Computed values

TaMoN (P4/nmm), Sb substituting for Ta, 1 in 8 by LDA (remark: doubtful: it includes the strain energy of another functional's geometry) -> substitution energy 5.33 eV
CaY2Au2CuIn3 (Amm2), (110) surface plane, 5.4 Å thick film by HSE (remark: doubtful) -> density of states within about 0.2 eV of the Fermi energy 0.572 states/eV per atom
ZrTaAg (P4/nmm), (100) surface plane, 8.5 Å thick film by r²SCAN -> E_vac − E_F 3.65 eV
TaVIr2Ge2 (Pm), neutral Ir-on-Ta antisite (site 2 of 4), 48-atom cell by DD-RSH-CAM -> calculated largest E_g near the Fermi energy 0.805 eV, calculated occupied-unoccupied gap 0.805 eV
Ir2CoZn (I-4m2), (100) surface plane, 5.5 Å thick film by LDA -> E_vac − E_F 5.21 eV
CsTl2NbTe4 (I-42m), (100) surface plane, 12.3 Å thick film by r²SCAN -> calculated energy gap 1.32 eV
NaCdAs (Pnma), (001) surface plane, 8.0 Å thick film by r²SCAN -> γ_surf 0.50 J m-2
GdCo2B2 (I4/mmm) by GGA-PBEsol -> ΔH_f -0.60 eV atom⁻¹
HfFeGe (P4/nmm), (001) surface plane, 18.7 Å thick film by r²SCAN -> density of states within about 0.2 eV of the Fermi energy 0.417 states/eV per atom
NbOBrI2 (C2), neutral missing Br atom, 30-site supercell by r2SCAN+D3(BJ) -> total magnetization of the cell 1 μB
Nb5Mn4Ru (P4/mmm), (110) surface, 4.3 Å film by HISS (remark: doubtful: it includes the strain energy of another functional's geometry) -> γ_surf 1.74 J m-2
Li2TlICl2 (I-42m) by GGA-PBEsol -> volume per atom 25.9 Å3/atom
MnFe3Co (Cm), (010) surface plane, 5.9 Å thick film by r²SCAN -> magnetic moment per atom 2.83 μB per atom
Cu2CdGeSSe3 (Cm), (010) surface plane, 16.0 Å thick film by BEEF-vdW -> E_vac − E_CBM 4.96 eV
wolframite-type InVO4 (P2/c), Te substituting for In, 1 in 4 by v2-sregTM -> total magnetization of the cell 0.999 μB, largest local spin magnetic moment μ_spin 0.766 μB
Ag5SnSe6 (C2/m) by r²SCAN -> density of states within about 0.4 eV of the Fermi energy 0.407 states/eV per atom